DFT results

Mg5Pt3 (space group Cmmm) was studied in PET-MAD-S 1.6 (machine-learned potential) (remark: without LO-TO splitting), where its ω_max(Γ) equals 390 cm-1.
hcp In was studied in PBEsol (remark: without LO-TO splitting), where its ω_max(Γ) equals 123 cm-1.
Within MACE-MPA-0 (machine-learned potential), Ba2LaO6Sb (space group P4/mmm, tetragonal) (remark: without LO-TO splitting) is found to have an ω_max(Γ) of 652 cm-1.
Within PET-OMAD-S (machine-learned potential), AuHgS (space group Cmcm) (remark: doubtful: it relaxed to a cell whose proportions differ from the given one's by over 8%; without LO-TO splitting) is found to have an ω_max(Γ) of 351 cm-1.